DFT results

Within DFT-PBEsol, a Zn dopant on a Sn site (Zn_{Sn}) (4-fold site) in La2Cu4AlSn3 in C222 (substitution level 1/9) is found to have a ΔE_sub of 0.66 eV.
As substituting for Pd in TaPd2 in Immm (1 in 18) was studied in OFR2 (remark: doubtful: it includes the strain energy of another functional's geometry), where its ΔE_sub equals 0.65 eV.
Within MACE-MPA-0 (machine-learned potential), a Cu dopant on a Pt site (Cu_{Pt}) in PtPd6Au in P4/mmm (substitution level 1/4) is found to have a ΔE_sub of -0.17 eV.
An In dopant on a Cd site (In_{Cd}) in MgCdHg2Te4 in P-42m (substitution level 1/4) was studied in WC (remark: doubtful: it includes the strain energy of another functional's geometry), where its ΔE_sub equals 0.82 eV.
Within SevenNet-0+D3(BJ) (machine-learned potential), a Cd dopant on an Ag site (Cd_{Ag}) in AgCN4H4 in P-1 (substitution level 1/4) is found to have a ΔE_sub of -0.94 eV.
A Te dopant on a Sb site (Te_{Sb}) in In4N2PSb in Amm2 (substitution level 1/4) was studied in DFT-HSE06, where its ΔE_sub equals -0.78 eV.
Within DFT-HSE06, a Bi dopant on a Mn site (Bi_{Mn}) in MgMnHfSe4 in Imma (substitution level 1/4) (remark: doubtful: it includes the strain energy of another functional's geometry) is found to have a ΔE_sub of 2.13 eV.
As substituting for Se (site 4 of 6) in Cu3GaAl2Se6 in C2 (1 in 12) was studied in DFT-PBEsol, where its ΔE_sub equals 1.27 eV.